{"compound": "substitutional fluorine impurity (F_O) in low-density (5.24 g cm⁻³) amorphous InGaZnO4", "system": "charge -1, as a fluoride ion, with two electrons trapped near it, with F bonded to Ga at 1.86 Å, Zn at 2.34 Å", "method": "r2SCAN", "remark": "a learned potential made the glass", "highest harmonic wavenumber of the defect's atoms, with the host held [cm-1]": 447, "Bader charge of that F [e]": -0.78}